Calculated properties

Crystal	Space group	Theory	Result	measured
Th2S3-type titanium(III) oxide	-	r2SCANh	calculated minimum direct energy gap 0.93 eV; calculated density 5.35 g/cm³; energy above the lowest-energy combination of other phases 11 meV atom⁻¹	Ti2O3 (R-3c): density 4.59 g/cm³
boron monosulfide	P63/mmc	HSE06 hybrid DFT	calculated minimum direct energy gap 4.00 eV	-
Y2O2(O2)	P-3m1	HSE06 hybrid DFT	calculated minimum direct energy gap 5.16 eV; calculated Eg^SOC 4.80 eV; calculated density 4.95 g/cm³; energy above the lowest-energy combination of other phases 135 meV atom⁻¹	-
ordered CuGaSe1.5S0.5	C2	HSE06 hybrid DFT	calculated minimum direct energy gap 1.60 eV	CuGaSe1.5S0.5 (alloy, I-42d): optical gap 1.67 eV (absorption)